Simulation summary

Crystal, Case, Method, Remark, Electron injection barrier at the electrode from which the polarization points away [eV], Conduction-band offset from the electrode Fermi level (P toward the interface) [eV], Hole barrier height for polarization directed away from the interface [eV], Φp (P pointing toward the interface) [eV]
tetragonal BaTiO3(001) film (space group P4mm) between two short-circuited SrO-terminated SrRuO3(001) electrodes, "25 cation layers, TiO2-terminated, cubic perovskite SrRuO3 strained to match the film, abrupt interfaces, single domain", LDA on r2SCAN+rVV10 geometries, "the same calculation in HSE06 missed its lab check; a band edge is near the Fermi level in r2SCAN+rVV10, so carriers may spill into the film", 0.83, 0.03, 0.93, 1.74